DFT results

transition-state theory on rev-vdW-DF2//r2SCAN+rVV10 (no better than guessing on published processes) run on OH-terminated amorphous WO3 (4.1 groups/nm², a model for natively oxidized W) compared to OH-terminated amorphous SiO2 (4.1 groups/nm²), initial uptake of HfCl4 after the inhibitor bis(dimethylamino)dimethylsilane (100 Pa; a layer with a one-molecule gap in each cell wherever it stays), p_precursor = 10 Pa (remark: this method missed its lab check on sticking probabilities; first steps on ideal surfaces, not a film's selectivity; one patch of a glass that a learned potential made; the slab has a lower form; this approach missed its lab check on selectivity; uptake on SiO2 may be too high; uptake on oxidised W may be too high) finished: decimal log of the ratio of uptake rates on oxidized W and on SiO2 at 150 °C = 2.3, decimal log of the ratio of uptake rates on oxidized W and on SiO2 at 250 °C = 2.8